DFT results

Crystal  Space group  System  experiment  Theory  Remark  Result
Fr2Na3Br2Cl3  Cm  -  -  r2SCAN  -  orientationally averaged electronic relative permittivity εr,∞ 2.542; mean long-wavelength refractive index 1.595
Ga2AlIn2P4As  Cm  -  -  PBEsol  doubtful  orientationally averaged electronic relative permittivity εr,∞ 10.97; mean long-wavelength refractive index 3.312
trigonal silver(I) dicyanamide  P3121  +2.25% shear strain between [0001] and [11-20]  -  r2SCAN+D4  -  orientationally averaged electronic relative permittivity εr,∞ 3.619; mean long-wavelength refractive index 1.902
Li4Cl3Br  Pm-3m  -  -  r2SCAN+D3(BJ)  -  orientationally averaged electronic relative permittivity εr,∞ 2.960; mean long-wavelength refractive index 1.720; optical anisotropy Δn (ne − no) 0.000
Sr2OsH6  Fm-3m  -  -  LDA  -  orientationally averaged electronic relative permittivity εr,∞ 4.548; mean long-wavelength refractive index 2.133; optical anisotropy Δn (ne − no) 0.000
chalcopyrite ZGP  I-42d  -1.5% biaxial strain in the (001) plane  unstrained ZnGeP2 (I-42d): refractive index 3.14 (at 2300 nm); unstrained ZnGeP2 (chalcopyrite, I-42d): electronic permittivity 10.07  HLE16  -  orientationally averaged electronic relative permittivity εr,∞ 9.014; mean long-wavelength refractive index 3.002
Mg2Cd2S3Se  Cm  -  -  r2SCAN  -  orientationally averaged electronic relative permittivity εr,∞ 4.639; mean long-wavelength refractive index 2.154
Rb3KBr4F4  Amm2  -  -  r2SCAN+D3(BJ)-ATM  -  orientationally averaged electronic relative permittivity εr,∞ 2.681; mean long-wavelength refractive index 1.637
HgCdMgSe3  Cm  -  -  PBEsol  doubtful  orientationally averaged electronic relative permittivity εr,∞ 8.001; average κL at 300 K 1.733 W/(m K); κl,avg (300 K, no isotope scattering) 1.746 W/(m K); mean long-wavelength refractive index 2.829
magnesium selenide  Cmc21  -  MgSe (phase not stated): refractive index 2.42 (at 589 nm); MgSe (rock-salt, Fm-3m): electronic permittivity 5.95  r2SCAN  -  orientationally averaged electronic relative permittivity εr,∞ 4.235; mean long-wavelength refractive index 2.058
TaAsO5  P4/n  -  -  r2SCAN  -  orientationally averaged electronic relative permittivity εr,∞ 4.017; mean long-wavelength refractive index 2.004
Y3Se2SF3  R32  -  -  r2SCAN  -  orientationally averaged electronic relative permittivity εr,∞ 5.699; mean long-wavelength refractive index 2.387